First-principles data

r²SCAN+rVV10//rev-vdW-DF2 gives an adlayer of atomic N on N-terminated ε-TaN(10-11) (A = 1.12 nm²) (remark: not checked against measurements; the surface itself rearranges; a forced packing, past saturation) an average formation energy per adsorbate at a coverage of 11.6 nm⁻², relative to gas-phase N₂ of 0.40 eV.